Computed values

rigid-ion Morse (force field) predicts that MgZn4O5 (I-4m2) has a lowest ω_opt(Γ) (< 0 if imaginary) of 92.72 cm⁻¹.